Simulation summary

compound & space group & case & functional & result \\
\hline
Mg4Te3S & Pmm2 & - & r2SCAN+rVV10 & shear modulus of elasticity 15 GPa; Young modulus 40 GPa \\
Ba₂Ti₂O₅ (barium titanium oxide) & P4/mmm, No. 123 & - & r²SCAN & mean imaginary relative permittivity ε″ due to interband transitions in the 800–2500 nm range 13.2; mean absorption cross section per unit volume of a small sphere in water at wavelengths from 700 to 1350 nm 19.2 μm² per μm³; mean absorption cross section per unit volume of a small sphere in water at wavelengths from 400 to 700 nm 14.8 μm² per μm³ \\
CaNd₃Te₄ (calcium neodymium telluride) & Cmmm, No. 65 & - & r2SCAN, from the optical spectrum & plasma frequency ωp of the free electrons 4.35 eV \\
intermetallic PdCu₃Al₈ & Pm3̄m, No. 221 & - & r²SCAN & net magnetic moment μ 0.0 μB per atom \\
Hg₂LaLi₂Sb₄Sc & P3̄m1, No. 164 & - & r²SCAN & K0 51 GPa \\
NiIrSi & Pnma & (112) surface, no spin & r²SCAN & surface formation energy 2.1 J/m² \\
FeRh3O6 & R3 & - & r2SCAN+U with the gap of HSE06, with independent particles & imaginary refractive index k of the film at 365 nm 1.65; refractive index n of the film at 365 nm 3.77 \\
Na₂PbNiO₄ (sodium lead nickel oxide) & C2/c, No. 15 & temperature: 300 & Boltzmann equation in r2SCAN+U & mean relative phonon linewidth at 300 K (r2SCAN+U) 2.3 %; relative contribution of phonon coherences to the lattice thermal conductivity at 300 K (BTE, r2SCAN+U) 14.31 % \\
Sn₄Sb (tin antimonide) & C2/m, No. 12 & - & r²SCAN & net magnetic moment μ 0.0 μB per atom \\
AgBa₃LaMn₂O₉ & P321, No. 150 & - & r²SCAN & largest atomic magnetic moment 2.50 μ_B; μ0M 0.00 T; energy by which FM order is favored over the best competing order -9 meV per magnetic atom \\
gallium orthovanadate & P2₁/c, No. 14 & - & r²SCAN & static dielectric constant κ 8 \\
Bi₂F₄Te & R3̄m, No. 166 & - & HSE06 & theoretical lowest direct bandgap 2.31 eV \\